First-principles data

LDA gives the tetragonal (P42/nmc) phase of HfO2 doped with La on 6.25% of cation sites, with 1.56% of the O sites vacant for charge compensation (coherent with the (111) plane of the polar phase at +2% biaxial strain, in its own most stable orientation, one SQS supercell (Hf30La2O63)) (remark: the same calculation in r2SCAN+rVV10 missed its lab check; the tetragonal cell is distorted, and is tetragonal only on average) an energy relative to the polar Pca21 film of 5.9 meV per formula unit.

LDA predicts that antipolar orthorhombic (Pbca) ZrO2 with Ga on 6.25% of the cation sites and compensating vacancies on 1.56% of the O sites (clamped to the polar phase's (001) plane at +1% biaxial strain, in its own lowest orientation, one quasi-random Zr30Ga2O63 cell) (remark: not checked against measurements) has an energy relative to the polar Pca21 film of -0.3 meV per formula unit.

HSE06 on r²SCAN+rVV10 geometries gives the tetragonal (P42/nmc) phase of Hf0.5Zr0.5O2 doped with Gd on 12.5% of cation sites, with 3.12% of the O sites vacant for charge compensation (coherent with the (111) plane of the polar phase at -2% biaxial strain, in its own most stable orientation, one SQS supercell (Hf14Zr14Gd4O62)) (remark: the same calculation in r2SCAN+rVV10 missed its lab check; the tetragonal cell is distorted, and is tetragonal only on average; nearer to cubic than to tetragonal) an energy relative to the polar Pca21 film of -34.1 meV per formula unit.

PBEsol predicts that monoclinic (P21/c) ZrO2 with Ga on 12.5% of the cation sites and compensating vacancies on 3.12% of the O sites (clamped to the polar phase's (001) plane at 0% biaxial strain, in its own lowest orientation, one quasi-random Zr28Ga4O62 cell) (remark: not checked against measurements; the polar phase is strongly distorted) has an energy relative to the polar Pca21 film of -22.4 meV per formula unit.

r2SCAN gives the tetragonal (P42/nmc) phase of ZrO2 doped with Be on 3.12% of cation sites, with 1.56% of the O sites vacant for charge compensation (coherent with the (111) plane of the polar phase at -2% biaxial strain, in its own most stable orientation, one SQS supercell (Zr31BeO63)) (remark: the same calculation in r2SCAN+rVV10 missed its lab check) an energy relative to the polar Pca21 film of -25.1 meV per formula unit.

PBEsol gives m-phase HfO2 (P21/c), uncompensated V_O site fraction 3.12% (clamping: polar-phase (001) plane at +2% biaxial strain, orientation: lowest in energy for this phase, cell: Hf32O62) (remark: not checked against measurements) an energy relative to the polar Pca21 film of -81.6 meV per formula unit.

HSE06 on r²SCAN+rVV10 geometries predicts that ZrO2:Ca (Pca2₁, 6.25% cation-site substitution, 3.12% of O sites vacant for charge balance) (coherent with the (001) plane of the polar phase at +2% biaxial strain, in its own most stable orientation, one SQS supercell (Zr30Ca2O62)) (remark: not checked against measurements; the polar phase is strongly distorted) has an energy relative to the polar Pca21 film of -19.7 meV per formula unit.

HSE06 on r²SCAN+rVV10 geometries gives Pca2₁ HfO2 with Al on 6.25% and Nb on 6.25% of the cation sites (coherent with the (001) plane of the polar phase at 0% biaxial strain, in its own most stable orientation, one SQS supercell (Hf28Al2Nb2O64)) (remark: not checked against measurements) an energy relative to the polar Pca21 film of -0.1 meV per formula unit.